{"compound": "Ge on Si's site near the interface of SiO2 on Si0.75Ge0.25(001) strained to Si", "system": "1.2 Å into the amorphous SiO2 from interface 1, at a site bonded to 4 O", "method": "r²SCAN", "remark": "one site in one model; shallow levels aren't counted", "stable charge state q for E_F anywhere in the Si0.75Ge0.25 band gap [e]": 0.00}